r2SCAN gives the samarium manganese gallium sulfide Sm₃MnGaS₇ [P6₃, hexagonal] (at T = 600 K) a median mean free path Λ of thermal energy carriers of 22 nm, a median group velocity v_g of the heat carriers of 2.4 km s⁻¹ and a median lifetime of heat-carrying phonons of 7.1 ps.
r2SCAN gives AlCuSeTe [I2₁2₁2₁, orthorhombic] (at T = 300 K) a median mean free path Λ of thermal energy carriers of 120 nm, a median group velocity v_g of the heat carriers of 2.2 km s⁻¹ and a median lifetime of heat-carrying phonons of 47 ps.
HSE06+SOC predicts that conduction electrons in indium aluminum antimonide InAlSb₂ [I4̄2d, tetragonal] has a largest ratio of power factor to scattering time at 300 K of 15 ×10¹⁰ W/(m K² s), a largest ratio of power factor to scattering time at 600 K of 53 ×10¹⁰ W/(m K² s) and a largest ratio of power factor to scattering time at 900 K of 99 ×10¹⁰ W/(m K² s).
r2SCAN+SOC gives electrons in Ca2Ga2O5 [Ima2] a Seebeck coefficient at 300 K and a carrier concentration of 1e+18 cm⁻³ of -352 μV K⁻¹, a Seebeck coefficient at 300 K and a carrier concentration of 1e+19 cm⁻³ of -168 μV K⁻¹ and a Seebeck coefficient at 300 K and a carrier concentration of 1e+20 cm⁻³ of -48 μV K⁻¹.
r2SCAN+rVV10 predicts that NiSe₃Si [C2/m, monoclinic] (at T = 300 K) has a lattice thermal conductivity (k_L) of 9.4 W/m-K, an isotope-pure lattice thermal conductivity (LTC) of 10 W/m-K, a κ_ph with boundary scattering for 100 nm grains of 6.3 W/m-K, a lattice thermal diffusivity of 5.7 mm²/s, a C_V/V of 1.64 MJ/(m³ K) and a heat-capacity-weighted anharmonic phonon linewidth as a percentage of frequency of 0.81.
r2SCAN gives the rubidium potassium zinc fluoride RbK₂Zn₂F₇ [I4/mmm, tetragonal] (remark: without LO-TO splitting) a maximum zone-center phonon frequency (no LO-TO splitting) of 405 cm^-1.
r2SCAN+U predicts that the barium titanium tantalum oxide Ba₃Ti₂TaO₉ [P3̄m1, trigonal] has an electronic density of states N(E_F) with SO coupling of 0.14 per eV per atom.
r2SCAN predicts that the scandium gallium aluminum oxide ScGa₂AlO₆ [C2/c, monoclinic] (at T = 600 K) has a lattice thermal conductivity κ_L of an individual 100 nm crystallite along the a axis of 3.4 W/m-K, a single-grain lattice thermal conductivity κ_l (b axis, 100 nm grain) of 3.8 W/m-K and a lattice thermal conductivity κ_L of an individual 100 nm crystallite along the c axis of 5.3 W/m-K.
r2SCAN gives cesium lead trifluoride (CsPbF₃) [R3c, rhombohedral] (remark: signs depend on the cell's orientation) a piezoelectric coefficient e15 of 0.34 C/m2, a piezoelectric coefficient e22 of 0.61 C/m2, a piezoelectric coefficient e31 of 0.59 C/m2 and a piezoelectric coefficient e33 of 0.05 C/m2.
r2SCAN+rVV10 predicts that GaGeSb [P3̄m1, trigonal] has a √⟨u²⟩ per Cartesian component for Ga at 0 K of 0.046 Å, a √⟨u²⟩ per Cartesian component for Ge at 0 K of 0.044 Å and a √⟨u²⟩ per Cartesian component for Sb at 0 K of 0.040 Å.
r2SCAN+U predicts that As₂F₁₂MnO₄S₂ [Fdd2, orthorhombic] (remark: without LO-TO splitting) has a maximum zone-center phonon frequency (no LO-TO splitting) of 1347 cm^-1.
r2SCAN predicts that BrHN₂Sr₄ [R3̄m, rhombohedral] has a √⟨u_c²⟩ of Br at 298 K of 0.103 Å and a u_rms,⊥c(Br, 298 K) of 0.111 Å.
r2SCAN predicts that Li4SnS4 [Pnma] has a frequency of the strongest IR mode of 365 cm^-1, a band strength A of the most intense IR absorption of 454 km/mol, a combined IR intensity of all vibrational modes of 3455 km/mol and a highest polar LO phonon frequency of 475 cm^-1.
HSE06+SOC predicts that the calcium gallium phosphide Ca₃Ga₂P₄ [C2/c, monoclinic] has a Seebeck coefficient at zero doping and T = 900 K of 416 μV K⁻¹.
r2SCAN predicts that Hf3ZrO8 [P1] has a SOC-corrected cohesive energy of 7.63 eV/atom.
r2SCAN+rVV10 predicts that ClPrTe [P4/nmm, tetragonal] has a phonon cutoff frequency of 270 cm^-1, an average phonon frequency ⟨ω⟩ of 132 cm^-1, a θ_D (from mean phonon frequency) of 253 K, a largest phonon band gap of 0 cm^-1, a ZPE of 24.6 meV per atom and a c_v at 298 K of 0.237 J/(g K).